Relaxed structures from a DFT study of B on C's site next to S on C's site in SiC (P63mc)

They can include metastable forms and reference structures, such as a clean host or a free molecule. Learned potentials proposed many of the starting structures, and made any amorphous part.

A periodic cell (BC198SSi200, charge -1), relaxed in r2SCAN:
400
Lattice="15.3893 0 0 -7.6947 13.3275 0 0 0 20.1545" pbc="T T T"
Si 9.234 0.001 -0.001
Si 12.311 0.001 0
Si -1.54 2.666 0
Si 7.695 2.666 -0.001
Si 10.772 2.666 0.001
Si -3.078 5.33 0
Si -0.001 5.331 0
Si 3.077 5.331 -0.001
Si 6.156 5.33 0
Si 9.234 5.33 0
Si 1.538 7.997 0
Si 4.617 7.996 -0.001
Si 3.077 10.663 -0.001
C 3.075 0.004 1.875
C 6.16 0.003 1.877
C 9.234 0.001 1.887
C 12.31 0.001 1.888
C 15.387 0.001 1.884
C -1.54 2.666 1.889
C 1.536 2.667 1.883
C 4.618 2.667 1.883
C 7.695 2.666 1.887
C 10.772 2.665 1.89
C -3.079 5.33 1.889
C -0.001 5.331 1.887
C 3.077 5.332 1.886
C 6.156 5.331 1.887
C 9.233 5.33 1.888
C -1.539 7.991 1.879
C 1.538 7.997 1.886
C 4.617 7.997 1.887
C 7.694 7.994 1.884
C 10.772 7.991 1.879
C -3.078 10.661 1.878
C 0.004 10.664 1.877
C 3.078 10.663 1.887
C 6.153 10.663 1.883
C 9.229 10.662 1.876
Si -0.001 1.778 2.517
Si 3.077 1.782 2.508
Si 6.156 1.777 2.517
Si 9.233 1.777 2.521
Si 12.311 1.778 2.521
Si -1.539 4.443 2.521
Si 1.538 4.443 2.517
Si 4.617 4.443 2.517
Si 7.694 4.442 2.52
Si 10.772 4.442 2.521
Si -3.078 7.109 2.519
Si -0.001 7.108 2.519
Si 3.077 7.109 2.517
Si 6.155 7.107 2.518
Si 9.234 7.107 2.518
Si -4.621 9.769 2.503
Si -1.532 9.769 2.504
Si 1.538 9.774 2.518
Si 4.615 9.774 2.517
Si 7.69 9.772 2.508
Si -6.156 12.44 2.507
Si -3.076 12.446 2.502
Si -0.001 12.438 2.516
Si 3.077 12.44 2.52
Si 6.154 12.439 2.515
C -0.001 1.778 4.412
C 3.076 1.791 4.398
C 6.157 1.78 4.41
C 9.233 1.777 4.416
C 12.312 1.777 4.416
C -1.539 4.442 4.416
C 1.538 4.445 4.409
C 4.616 4.445 4.41
C 7.694 4.443 4.414
C 10.772 4.442 4.416
C -3.078 7.108 4.415
C 0.002 7.105 4.412
C 3.077 7.111 4.409
C 6.153 7.107 4.412
C 9.231 7.105 4.413
C -4.631 9.764 4.38
C -1.521 9.763 4.38
C 1.542 9.773 4.411
C 4.614 9.773 4.41
C 7.682 9.768 4.4
C -6.158 12.439 4.401
C 0.001 12.437 4.409
C 3.077 12.439 4.414
C 6.152 12.437 4.409
C -3.077 12.455 4.378
Si 3.082 0.018 5.003
Si 6.155 -0.001 5.033
Si 9.231 -0.001 5.04
Si 12.31 0 5.038
Si 15.387 -0.001 5.03
Si -1.538 2.666 5.042
Si 1.538 2.671 5.037
Si 4.618 2.669 5.036
Si 7.692 2.666 5.042
Si 10.772 2.665 5.041
Si -3.078 5.332 5.041
Si 0.002 5.331 5.04
Si 3.077 5.335 5.033
Si 6.154 5.329 5.039
Si 9.232 5.329 5.04
Si -4.618 7.999 5.038
Si -1.536 7.999 5.039
Si 1.538 7.997 5.037
Si 4.615 7.996 5.036
Si 7.692 7.993 5.034
Si -3.069 10.658 4.994
Si -0.001 10.659 5.038
Si 3.077 10.661 5.037
Si 6.149 10.661 5.033
Si 9.222 10.651 5.001
C 3.058 0.044 6.893
C 6.177 0.024 6.92
C 9.237 0.001 6.928
C 12.311 0 6.927
C 15.381 -0.001 6.919
C -1.537 2.665 6.93
C 1.536 2.675 6.921
C 4.614 2.67 6.922
C 7.696 2.673 6.93
C 10.773 2.665 6.929
C 0.006 5.322 6.927
C 3.078 5.338 6.915
C 6.152 5.33 6.926
C 9.229 5.322 6.928
C 12.312 5.325 6.93
C -1.522 7.966 6.929
C 1.542 7.996 6.926
C 4.615 7.996 6.925
C 7.689 7.994 6.925
C 10.758 7.966 6.933
B -3.055 10.648 6.912
C 0.034 10.662 6.927
C 3.086 10.661 6.925
C 6.144 10.659 6.924
C 9.185 10.655 6.897
Si -4.639 11.565 7.314
Si 1.525 0.904 7.549
Si 4.628 0.888 7.549
Si 9.233 8.877 7.546
Si 7.674 11.55 7.545
Si 7.698 0.899 7.558
Si 10.772 0.889 7.559
Si 13.848 0.89 7.559
Si 0.006 3.555 7.573
Si 3.078 3.565 7.555
Si 6.151 3.554 7.572
Si 9.231 3.552 7.561
Si 12.313 3.551 7.561
Si -1.528 6.207 7.557
Si 1.54 6.219 7.557
Si 4.615 6.219 7.557
Si 7.691 6.213 7.557
Si 10.765 6.206 7.558
Si -3.074 8.849 7.558
Si 0 8.885 7.556
Si 3.077 8.884 7.557
Si 6.151 8.882 7.555
Si 1.551 11.548 7.555
Si -1.508 11.567 7.556
Si 4.613 11.55 7.556
C 1.477 0.91 9.425
C 4.678 0.904 9.426
C 3.078 3.597 9.434
C 7.702 0.89 9.456
C 10.774 0.888 9.455
C 13.846 0.886 9.455
C 12.313 3.549 9.456
C 0.009 3.559 9.464
C 6.148 3.559 9.463
C 9.233 3.55 9.456
C -1.532 6.202 9.455
C 1.537 6.225 9.454
C 4.619 6.225 9.454
C 7.69 6.207 9.453
C 10.771 6.21 9.456
C -3.06 8.827 9.477
C 0.004 8.882 9.459
C 3.078 8.886 9.455
C 6.15 8.881 9.455
C 9.219 8.851 9.454
C 7.661 11.544 9.453
S -4.633 11.629 9.501
C -1.487 11.554 9.478
C 1.554 11.552 9.455
C 4.609 11.552 9.454
Si 6.167 0.006 10.087
Si 9.236 0.004 10.078
Si 12.31 0.004 10.079
Si 15.384 0.007 10.08
Si -1.527 2.669 10.078
Si 1.589 2.666 10.116
Si 4.567 2.663 10.114
Si 7.684 2.669 10.079
Si 10.773 2.664 10.077
Si -3.074 5.323 10.077
Si 0.006 5.321 10.08
Si 3.078 5.342 10.075
Si 6.151 5.322 10.078
Si 9.231 5.322 10.079
Si -1.515 7.961 10.088
Si 1.541 7.993 10.08
Si 4.613 7.991 10.08
Si 7.673 7.966 10.081
Si 10.776 7.976 10.091
Si -2.875 10.537 10.143
Si 0.035 10.657 10.089
Si 3.079 10.661 10.079
Si 6.125 10.654 10.083
Si 9.033 10.54 10.165
Si 3.078 0.605 10.307
C 0.003 0 11.97
C 6.154 0.005 11.976
C 1.503 2.697 12
C 4.654 2.697 11.999
C 7.7 2.665 11.969
C 10.773 2.664 11.967
C 13.845 2.664 11.968
C -3.077 5.328 11.969
C -0.001 5.339 11.971
C 3.078 5.333 11.971
C 6.158 5.339 11.97
C 9.232 5.328 11.969
C -1.529 7.988 11.978
C 1.542 7.997 11.972
C 4.615 7.998 11.97
C 7.688 7.99 11.971
C 10.769 7.989 11.976
C -3.057 10.644 11.988
C 9.21 10.642 11.999
C 0.013 10.658 11.979
C 3.079 10.661 11.97
C 6.148 10.659 11.973
C -4.617 13.301 12.047
C 1.54 13.326 11.969
C 4.617 13.326 11.968
Si 3.079 1.809 12.53
Si -0.003 1.791 12.606
Si 6.159 1.791 12.608
Si 9.234 1.777 12.594
Si 12.311 1.778 12.594
Si -1.532 4.439 12.596
Si 1.529 4.45 12.61
Si 4.627 4.45 12.609
Si 7.688 4.439 12.597
Si 10.773 4.441 12.596
Si -3.074 7.101 12.601
Si 0.007 7.104 12.603
Si 3.078 7.105 12.599
Si 6.151 7.104 12.599
Si 9.229 7.1 12.602
Si -4.615 9.765 12.603
Si -1.514 9.758 12.618
Si 1.546 9.77 12.605
Si 4.612 9.771 12.603
Si 7.669 9.756 12.622
Si -6.156 12.437 12.612
Si -3.076 12.435 12.609
Si 0.001 12.44 12.6
Si 3.078 12.439 12.598
Si 6.155 12.44 12.598
C -0.002 1.775 14.501
C 3.078 1.79 14.483
C 6.158 1.776 14.503
C 9.234 1.777 14.493
C 12.311 1.777 14.493
C -1.537 4.442 14.495
C 7.693 4.442 14.495
C 10.772 4.442 14.493
C 1.541 4.451 14.504
C 4.616 4.451 14.504
C -3.077 7.107 14.496
C 0.002 7.108 14.499
C 3.079 7.111 14.497
C 6.155 7.108 14.497
C 9.232 7.107 14.497
C -4.617 9.774 14.494
C -1.534 9.77 14.505
C 1.542 9.772 14.499
C 4.616 9.773 14.497
C 7.689 9.769 14.507
C -6.162 12.437 14.502
C -3.072 12.436 14.501
C 0.002 12.438 14.497
C 3.078 12.439 14.494
C 6.154 12.438 14.495
Si -0.002 0.001 15.12
Si 3.079 0.015 15.102
Si 6.158 0.001 15.12
Si 9.234 0.001 15.115
Si 12.311 0.001 15.115
Si -1.537 2.664 15.116
Si 1.547 2.666 15.11
Si 4.609 2.666 15.111
Si 7.693 2.665 15.117
Si 10.772 2.664 15.114
Si -3.076 5.328 15.115
Si 0.003 5.33 15.119
Si 3.078 5.334 15.122
Si 6.154 5.331 15.119
Si 9.232 5.328 15.116
Si -4.617 7.995 15.116
Si -1.536 7.992 15.121
Si 1.541 7.995 15.119
Si 4.616 7.996 15.118
Si 7.692 7.992 15.122
Si -6.157 10.664 15.119
Si -3.076 10.664 15.119
Si 0.005 10.663 15.12
Si 3.078 10.663 15.118
Si 6.151 10.663 15.121
C 3.078 0.002 17
C 6.157 0 17.009
C 9.235 0.001 17.005
C 12.311 0.001 17.005
C 15.387 0 17.008
C -1.54 2.666 17.006
C 1.538 2.668 17.006
C 4.618 2.668 17.006
C 7.696 2.667 17.007
C 10.773 2.666 17.005
C -3.078 5.33 17.005
C -0.001 5.331 17.009
C 3.078 5.333 17.012
C 6.157 5.332 17.009
C 9.234 5.33 17.005
C -4.617 7.996 17.005
C -1.539 7.995 17.008
C 1.539 7.996 17.008
C 4.617 7.997 17.008
C 7.694 7.995 17.009
C -3.078 10.661 17.006
C 0.001 10.662 17.008
C 3.078 10.663 17.007
C 6.154 10.662 17.008
C 9.233 10.661 17.006
Si 1.539 0.891 17.631
Si 4.616 0.891 17.632
Si 7.696 0.89 17.635
Si 10.772 0.889 17.635
Si 13.85 0.89 17.636
Si 0 3.553 17.635
Si 3.078 3.554 17.635
Si 6.155 3.554 17.635
Si 9.234 3.553 17.636
Si 12.311 3.553 17.636
Si -1.539 6.217 17.636
Si 1.539 6.219 17.638
Si 4.617 6.219 17.638
Si 7.695 6.218 17.637
Si 10.773 6.218 17.634
Si -3.078 8.884 17.635
Si 0 8.885 17.636
Si 3.078 8.885 17.637
Si 6.155 8.885 17.637
Si 9.234 8.884 17.635
Si -4.617 11.554 17.631
Si -1.539 11.552 17.635
Si 1.54 11.552 17.635
Si 4.616 11.552 17.636
Si 7.694 11.552 17.635
C 1.537 0.89 19.526
C 4.617 0.889 19.527
C 7.697 0.89 19.528
C 10.773 0.889 19.531
C 13.848 0.89 19.531
C -0.002 3.554 19.53
C 3.077 3.555 19.53
C 6.157 3.555 19.53
C 9.234 3.554 19.531
C 12.311 3.554 19.532
C -1.54 6.217 19.529
C 1.538 6.22 19.533
C 4.617 6.22 19.532
C 7.695 6.218 19.531
C 10.772 6.217 19.528
C -3.078 8.884 19.527
C 0 8.885 19.529
C 3.078 8.886 19.532
C 6.155 8.885 19.531
C 9.233 8.884 19.528
C -4.618 11.551 19.525
C -1.538 11.551 19.527
C 1.54 11.552 19.528
C 4.616 11.552 19.531
C 7.693 11.551 19.528
Si -0.001 0.001 20.15
Si 3.076 0.002 20.146
Si 6.158 0.002 20.148
Si -4.617 7.994 20.149
Si -6.157 10.663 20.147
Si -3.078 10.662 20.149
Si 0.001 10.663 20.149
Si 1.538 2.666 20.15
Si 4.617 2.666 20.15
Si -1.54 7.994 20.15
Si 7.695 7.995 20.152
Si 6.155 10.663 20.151
